DFT results

Q: What does LDA give for the (110) surface of LaCoPdP2 in P4/nmm (6.2 Å film)?
A: The work function φ is 4.16 eV.

Q: What does HSE06 give for the (110) surface of Y2AuAg3 in P4mm (10.4 Å film)?
A: The work function φ is 3.61 eV.

Q: What does HSE06 give for the (010) surface of Ti2Zr3N5 in Immm (t_film = 8.9 Å)?
A: The work function φ is 2.09 eV.

Task: estimate the LDA result for the (110) surface of GaInAs2 in Amm2 (t_film = 8.7 Å).
Answer: work function φ 4.49 eV

Task: estimate the LDA result for the (010) surface of BiSnAu2In in C2/m (t_film = 4.4 Å).
Answer: work function φ 4.10 eV

Task: estimate the r2SCAN result for a (100) film of BaCuGe3 (about 9 Å thick (on the ordered crystal's own axes)).
Answer: work function φ 3.60 eV

Q: What does BLYP give for the (100) surface of Al6Ni3Co2Ru in P2/m (t_film = 6.0 Å)?
A: The work function φ is 4.19 eV.

Q: What does HSEsol give for the (100) surface of Se in Cmcm (t_film = 12.4 Å) (remark: doubtful)?
A: The work function φ is 4.91 eV.
Experiment gives Se (gray, P3121) a work function of 5.9 eV (listed as electronic, not thermal, work function).